{"compound": "zinc-blende GaAs", "space_group": "F-43m", "system": "B on Ga's site next to interstitial H, charge -1, atom: As with 1 B at 2.13 Å and 3 Ga at 2.45 to 2.48 Å, 2.1 Å from the defect", "method": "HSE06 ΔSCF on r2SCAN geometries", "remark": "such values missed their lab check; one k-point can split like atoms by about 0.3 eV", "As 3d binding energy shift with respect to the pristine bulk [eV]": -0.15}
{"compound": "Si₂N₂O", "space_group": "Cmc2₁", "system": "nitrogen monovacancy, total magnetization (μB): 0 for q = -1, 1 for q = -2", "method": "hybrid DFT (HSE06)", "remark": "such values missed their lab check", "reorganization energy in charge state -1, from the optimized geometry of charge state -2 [eV]": 0.98, "Huang–Rhys factor S for relaxation in charge state -1 from the geometry of charge state -2": 16, "ħω_eff, charge state q = -1, along the -1/-2 configuration coordinate [meV]": 50, "reorganization energy in charge state -2, from the optimized geometry of charge state -1 [eV]": 0.91, "Huang–Rhys factor S for relaxation in charge state -2 from the geometry of charge state -1": 15, "ħω_eff, charge state q = -2, along the -1/-2 configuration coordinate [meV]": 49}
{"compound": "uncovered (110) face of molybdenum", "system": "Zr atom (bonded to 4 N) of intact adsorbed Zr(NMe2)4, adsorbed at a surface density of 0.89 × 10¹⁴ per cm²", "method": "r2SCAN ΔSCF on r2SCAN+rVV10 geometries", "remark": "its lab check passed, but had no case like this; its calibration, in a metal, may not carry over; less sure for a transition metal in a compound", "Zr 3d5/2 BE (vs. E_F, one-point calibration to experiment) [eV]": 179.81}
{"compound": "a-Si₃N₄ with 4.3 NH₂/nm² and 4.3 NH/nm²", "system": "reaction ZrCl4 → ZrCl3* + Cl*, 1.16 nm² surface unit cell, gas-phase pressure of 10 Pa", "method": "transition-state theory on r2SCAN+rVV10", "remark": "this method missed its lab check on sticking probabilities; its edge-sharing tetrahedra may be unusually reactive; one patch of a glass that a learned potential made; the slab has a lower form; with estimated vibrations", "lg(A/s⁻¹) for the forward reaction of the adsorbed reactant, T = 250 °C": 12.6, "log10[k(250 °C)/s⁻¹] for the adsorbed precursor state reacting": -0.1}
{"compound": "otherwise H-covered 4H-SiC(000-1)", "system": "reaction C2H5* → H* + C2H4(g) (β-hydride elimination; the group's β H atom goes to the C atom that bore the alkyl) at two neighbouring top atoms (C-C2H5 and C-H), 0.98 nm² cell", "method": "ωB97M-V//r2SCAN+rVV10", "remark": "not checked against measurements; a lower path may exist", "energy barrier [eV]": 4.45, "energy barrier of the reverse surface reaction, from adsorbed products [eV]": 3.73}
{"compound": "wurtzite-structure Ga₀.₇₅Sc₀.₂₅N with 4.17% of its cation sites occupied by Gd", "system": "zero external stress, single Ga₃₄Sc₁₂Gd₂N₄₈ SQS cell, lowest-lying free (unconstrained) switching path found, 48-f.u. cell", "method": "r2SCAN+rVV10", "remark": "4f levels left out", "transition-state volume per cation [Å³]": 24.97, "ratio of lattice constants c/a at the transition state": 1.578, "computed band gap E_g (at the transition state) [eV]": 2.4}
{"compound": "metal-to-metal interface of fcc Ir(111) with an interfacial Cl dose of 3.5 × 10¹⁴ at/cm²", "system": "layers from bottom to top, close-packed rows in parallel, the two leads related by a twin", "method": "PBEsol + Landauer transport", "remark": "the same calculation in r2SCAN missed its lab check on sharp joins of pure metals; an idealized interface", "RA [fΩ m²]": 0.603, "electron reflection coefficient R (mean) [%]": 53.3, "G/A (Landauer) [×10¹⁵ S/m²]": 0.8845}
{"compound": "Si–Cu pair (neutral atoms, isolated)", "system": "ΔE = E_pair − ΣE_atom, lowest electronic state identified", "method": "scalar-relativistic MP2", "remark": "not checked against measurements", "interaction energy at a separation of 0.5 Å [eV]": 791.6, "interaction energy at a separation of 0.6 Å [eV]": 460.1, "interaction energy at a separation of 0.7 Å [eV]": 270.0, "interaction energy at a separation of 0.8 Å [eV]": 154.2, "interaction energy at a separation of 0.9 Å [eV]": 90.06, "interaction energy at a separation of 1 Å [eV]": 54.23}
{"compound": "B19 MoRh", "method": "TASK", "remark": "not checked against measurements; the lattice has imaginary phonons at 295 K in one or more functionals", "specific Sharvin conductance, (111) plane [×10¹⁵ S/m²]": 1.28, "⟨G/A⟩ in the ballistic limit, averaged over all plane normals [×10¹⁵ S/m²]": 1.20}
{"compound": "Si(nPr)(OMe)3 adsorbed on dried amorphous SiO2, with strained, exposed Si and 1.4 free OH per nm²", "system": "undissociated, 0.69 molecules/nm²", "method": "ωB97M-V//r2SCAN+rVV10", "remark": "the same calculation in r2SCAN+rVV10 missed its lab check; one small patch, and a learned potential made the glass; the surface is metastable, as it has a lower form", "E_slab+ads − E_slab − E_ads,free [eV]": -2.14}
{"compound": "a-In–Ga–Zn–O with cation ratio In:Ga:Zn = 1:3:2", "system": "O atom (bonded to 1 In, 1 Ga and 1 Zn at 1.86 to 2.12 Å), melt-quench model no. 4, without defects", "method": "LAK on r2SCAN geometries", "remark": "such values missed their lab check; a learned potential made the glass; the sign means little, as η is near 1", "¹⁷O quadrupole coupling constant (C_Q) [MHz]": 5.44}
{"compound": "molybdenum-containing Σ = 3 (111)[11̄0] symmetrical tilt (coherent twin) boundary in face-centred cubic Cu", "system": "1.51 solute atoms/nm²", "method": "RPBE", "remark": "the same calculation in r2SCAN missed its lab check; the solute's site lies off the boundary plane", "segregation energy at the most favorable segregation site, referenced to the lowest-energy bulk Cu site (negative means segregation is favorable) [eV]": -0.03}